Calculated properties

Re substituting for Mo at the Σ3 (111)[1-10] symmetric tilt grain boundary in bcc Mo, 0.17 nm² of boundary per Re atom, tensile test along the boundary normal at T = 0 K, in-plane lattice constants held fixed, 30-site bicrystal, shortest in-plane dimension 4.5 Å, boundary separation 14 Å; DFT-PBEsol (remark: not checked against measurements; too small to tell from the scatter between runs); change in ideal tensile strength (ITS) with respect to the undoped grain boundary: -4.6 %
gaseous InBr2, name: indium dibromide; binary-encounter-Bethe (BEB) theory on Hartree-Fock orbitals with an ωB97M-V threshold (remark: not checked against measurements); electron collisional ionisation rate coefficient in a Maxwellian plasma with kT_e = 2 eV: 4.5e-16 m³/s; electron collisional ionisation rate coefficient in a Maxwellian plasma with kT_e = 3 eV: 3.5e-15 m³/s; electron collisional ionisation rate coefficient in a Maxwellian plasma with kT_e = 5 eV: 2.1e-14 m³/s; electron collisional ionisation rate coefficient in a Maxwellian plasma with kT_e = 10 eV: 9.7e-14 m³/s
held-flat layered hexagonal AlN with 6.25% O substituting on the anion sublattice and 2.08% charge-compensating vacancies on the cation sublattice, supercell of Al47N45O3, σij = 0 for all components; DFT-PBEsol (remark: not checked against measurements); relative energy with respect to the wurtzite phase: 166.6 meV per formula unit
a 6-atom Pd cluster on bare β-Mo2N(001), lowest form found, unreacted with the surface; r²SCAN+rVV10 (remark: this method missed its lab check; the slab's magnetism may be an artefact); energy gain per atom on clustering of isolated adatoms (positive if clustering is favourable): -0.04 eV; binding energy of one atom to the rest of the adsorbed cluster, relative to an isolated adatom (positive if bound): -0.64 eV; binding energy per atom relative to free atoms (positive = bound): 4.35 eV; reaction energy for dissociation into adsorbed fragments of 3 and 3 atoms: 0.79 eV
clean Cu(111), dichlorobis(cyclopentadienyl)hafnium adsorbed on a full inhibitor layer of aniline (bound by aniline → C6H6N* + ½ H2; 5.4 per nm²), slab cell with a surface area of 1.48 nm²; optB88-vdW//r²SCAN+rVV10 (remark: not checked against measurements); adsorption energy of the intact molecule, negative when bound: -0.61 eV
indium zinc oxide (amorphous, 1 In per 3 Zn), Zn atom (bonded to 4 O; 2.63 Å from the defect) at interstitial H (charge +1; as a hydroxyl; nearest metals Zn at 2.3 Å, Zn at 2.4 Å, Zn at 2.4 Å, Zn at 2.6 Å and Zn at 2.6 Å); DFT (r2SCAN) (remark: not checked against measurements; a learned potential made the glass; without the cell's charged background, about 0.2 eV higher per unit of positive charge; with the core hole its sign may differ); initial-state zinc 1s core-electron binding energy minus its mean value in the film without defects: -0.10 eV; initial-state Zn 1s core-level binding energy shift relative to the same atom in the defect-free structure: 0.05 eV
(101)-oriented α-cristobalite SiO2 with 4.9 single surface silanol groups per square nanometer, etch step (*O)2SnF2 + HF(g) → (*O)SnF3···*OH (HF adding across the Sn-O back bond; once the site has reacted with 1 HF; Sn in place of the reacting Si atom; the site also has a dative bond to *OH), 1.63 nm² slab model; r²SCAN+rVV10; change in outward dipole moment per cell from the initial surface to the adsorbed products: -0.18 e Å
polar o-phase HfO2 with Zr replacing 50% of the cations plane by plane, in adjacent cation planes normal to its a axis, homogeneous switching via polar/spacer layer exchange, stress-free Hf16Zr16O64 cell; DFT (LDA) (remark: not checked against measurements); total energy change on polarization reversal with the dopant configuration frozen: 0.0 meV per formula unit; Ps along c (ΔP/2): 56.8 μC/cm2